Calculated properties

According to HSE06 on r²SCAN geometries, an O atom (bonded to 2 In and 1 Ga; to 1 In, 1 Ga and 1 Zn without the defect; 3.63 Å from the defect) at an O vacancy (charge +2; the missing O was bonded to 2 In and 1 Ga; nearest metals Ga at 2.0 Å, In at 2.4 Å, Zn at 2.8 Å, Ga at 2.8 Å and In at 2.8 Å) in amorphous InGaZnO4 of low density (4.75 g/cm³) (remark: such values missed their lab check; a learned potential made the glass; includes a lasting rearrangement of the glass) has a ¹⁷O quadrupole coupling constant (C_Q) of 5.18 MHz.

At the transition-state theory on rev-vdW-DF2//r²SCAN+rVV10 level, the reaction O-H* + SiMe3(NHSiMe3) → O-SiMe2(NHSiMe3)* + CH4 (first ligand exchange) on amorphous SiO2 with 4.1 × 10¹⁴ OH groups/cm² (1.45 nm² surface cell) (remark: r2SCAN+rVV10 missed its lab check on barriers; one patch of a glass that a learned potential made) shows a log10(k/s⁻¹) from the adsorbed state at 100 °C of -4.9, a log10(k/s⁻¹) from the adsorbed state at 200 °C of -0.9, a log10(k/s⁻¹) from the adsorbed state at 300 °C of 1.6 and a log10(k/s⁻¹) from the adsorbed state at 400 °C of 3.4.

According to harmonic transition-state theory on optB88-vdW//rev-vdW-DF2, the transfer of one H atom from adsorbed Cp to the Si-terminated NbSi2(10-12) surface to leave adsorbed cyclo[CCHCHCHCH] (remark: the same calculation in rev-vdW-DF2 missed its lab check on barriers; the surface itself rearranges) has a log10 kb (s⁻¹ per site, unit coverages) at 300 °C of 2.2.

At the transition-state theory on r²SCAN+rVV10 level, the reaction [C4H6O2]H* + RuO4 → [C4H6O2]ORuO2(OH)* at a full inhibitor layer of butanoic acid (bound by nPrCOOH + NH2* → C4H7O2* + NH3; 4.3 per nm²) on amorphous Si3N4 with 4.3×10¹⁴ cm⁻² NH2 and 4.3×10¹⁴ cm⁻² NH (at a gas pressure of 10 Pa, in a 1.16 nm² simulation cell) (remark: not checked against measurements; its edge-sharing tetrahedra may be unusually reactive; one patch of a glass that a learned potential made; the slab has a lower form; with estimated vibrations) shows an Arrhenius activation energy referenced to the adsorbed state at 250 °C of 1.08 eV, a base-10 logarithm of the Arrhenius A factor for reaction from the adsorbed precursor state in s⁻¹ at 250 °C of 12.4, a log10[k(250 °C)/s⁻¹] for the adsorbed precursor state reacting of 2.1, a log kb (base 10, backward reaction, s⁻¹) at 250 °C of -5.0 and a log10 of the reaction probability at 250 °C of -8.7.

At the r2SCAN level, tellurium replacing oxygen (TeO) in monoclinic HfO2 (P2_1/c, No. 14) (net charge 0, at the O lattice position having 3 Hf atoms 2.04 to 2.14 Å away) shows an average partial charge from Bader analysis of 2 hafnium atoms 2.6 Å away from the defect center of 2.45 e, a net atomic charge from Bader analysis for one O atom 2.7 Å from the center of the defect of -1.31 e, a net atomic charge from Bader analysis for one Hf atom 2.8 Å from the center of the defect of 2.54 e, a net atomic charge from Bader analysis for one O atom 2.8 Å from the center of the defect of -1.31 e, an average partial charge from Bader analysis of 3 oxygen atoms 2.9 Å away from the defect center of -1.36 e and a net atomic charge from Bader analysis for one Hf atom 2.9 Å from the center of the defect of 2.60 e.

At the LDA level, anatase TiO2 with 1 Al for Ti and 1 F for O in 16 formula units (lowest arrangement found, stress-free, space group Pm) (remark: not checked against measurements) shows a calculated band gap Eg of 2.14 eV.

According to harmonic transition-state theory on r²SCAN+rVV10//rev-vdW-DF2, N2O(a) → NO(a) + N(a) on the Cu(111) facet (remark: the same calculation in rev-vdW-DF2 missed its lab check on barriers) has a log10 k_fwd (s⁻¹) at 200 °C of -1.7, a log10 k_fwd (s⁻¹) at 300 °C of 0.4, a log10 k_fwd (s⁻¹) at 400 °C of 2.0, a log10 kb (s⁻¹ per site, unit coverages) at 300 °C of 7.4 and a log10 of the reactive sticking coefficient at 300 °C of -11.9.

According to rev-vdW-DF2 with HSE06 band edges, a substitutional arsenic dopant (AsTe) in Te-I (using elemental reference phases for the atomic chemical potentials) (remark: an unsure finite-size correction; not checked against measurements) has a ΔHf (EF = E_VBM + Eg/2) of 0.35 eV and a most stable charge state with the Fermi level at midgap of -1 e.